[BEEF-vdW on rev-vdW-DF2 geometries] bare Ir(111), ordered monolayer of the carboxylic acid C12H22O2 (R-COOH → RCOO* + ½ H2, R = undec-10-enyl), 3.93 molecules per nm², 1 per cell (remark: not checked against measurements): Φ_bare = 5.71 eV
[harmonic transition-state theory on RPBE//rev-vdW-DF2] reaction H2* → 2 H* on Ru(10-15) precovered with 2.4 Me-amd per nm², 1.69 nm² cell, Me-amd: N,N'-dimethylacetamidinate (remark: an adsorbed state may be short-lived; it may split as it lands): log10 of the forward rate coefficient in s⁻¹ at 200 °C = 5.8, log10 of the forward rate coefficient in s⁻¹ at 300 °C = 7.1, log10 of the forward rate coefficient in s⁻¹ at 400 °C = 8.0